First-principles data

Sn2STe (P4/mmm) was studied in GGA-PBE (remark: without LO-TO splitting), where its highest phonon wavenumber at q = 0 (without LO–TO splitting) equals 96 cm⁻¹.